Calculations on Zr4Zn2N (Fd-3m) with DFT-r2SCAN yield a magnetic moment of 0.00 μ_B/atom.
Calculations on NaBC (P6_3/mmc) with DFT-r2SCAN yield a magnetic moment of 0.00 μ_B/atom.
With DFT-PBEsol, we obtain for Hf2GeN4 (Fd-3m) a magnetic moment of 0.00 μ_B/atom.
With PBE0, we obtain for MgAl28O42 (P3) a magnetic moment of 0.00 μ_B/atom.
With r2SCANh, we obtain for TlAg47S24 (P2/m) a magnetic moment of 0.00 μ_B/atom.
Calculations on Li2Be7Nb2O11 (R3m) with DFT-r2SCAN yield a magnetic moment of 0.00 μ_B/atom.
With r2SCAN+rVV10, we obtain for B3ON2F (Pnnm) a magnetic moment of 0.00 μ_B/atom.
With DFT-r2SCAN, we obtain for Ni3GeN (Pm-3m) a magnetic moment of 0.00 μ_B/atom.
With r2SCAN+rVV10, we obtain for SnNb2AsO7F (Pc) a magnetic moment of 0.00 μ_B/atom.
Calculations on TaCo (Cmcm) with DFT-r2SCAN yield a magnetic moment of 0.00 μ_B/atom.
With r2SCAN+rVV10, we obtain for Cs2ZnSnS4 (C2) a magnetic moment of 0.00 μ_B/atom.
Calculations on Sc5Zr2WN8 (C2/m) with DFT-PBEsol yield a magnetic moment of 0.00 μ_B/atom.